Compound; Symmetry; System; Functional; Computed minimum direct band gap [eV]; experiment
monoclinic ordered Sc0.5In0.5N(010) surface; C2/m; film thickness 8.1 Å; HSE; 0.628; -
rhombohedral Bi2PbSe4; R-3m; -; HSE; 0.794; band gap = 0.32 eV
gamma-CsPbI3; Pnma; (010) surface, 9.8 Å film; GGA-PBE; 2.790; -
trigonal GaAl5As6(10-10) surface; P31m; film thickness 12.1 Å; HSE06@PBE; 2.328; -